First-principles data

According to DFT (PBEsol), CsK3H4O4 (space group P1) has a static permittivity of 10.6.
According to r2SCAN meta-GGA, Sr2Cu3Ge (space group R-3m) has a density of states within about 0.2 eV of the Fermi level of 0.455 states/eV per atom, a shear modulus (Hill average) of 25.71 GPa, a Young's modulus (Hill average) of 67.38 GPa, an elastic constant C11 of 102.3 GPa, an elastic constant C12 of 39.07 GPa and an elastic constant C13 of 41.32 GPa.
According to r2SCAN meta-GGA, VCrIr3Ni3 (space group P-6m2) has a calculated band gap of 0.00 eV.
According to r2SCAN meta-GGA, Cs2Sn2Cl5I (space group Amm2) has a volume of 37.7 Å³ per atom.
At the DFT-LDA level, HfTiNiW3 (space group R3m) shows a density of states within about 0.4 eV of the Fermi level of 1.081 states/eV per atom.
According to PET-OMat-S (machine-learned potential), Ga8N5P3 (space group P3m1) has a bulk modulus of 110 GPa.
According to DFT-LDA, W2N (space group P63/mmc) (+3% equibiaxial strain in (10-10)) has a density of states within about 0.2 eV of the Fermi level of 0.570 states/eV per atom, an energy relative to the unstrained cell of 37.57 meV/atom and a mean in-plane stress, positive in tension of 16.68 GPa.
At the r2SCAN meta-GGA level, PNO (space group I212121) shows a volume of 12.4 Å³ per atom.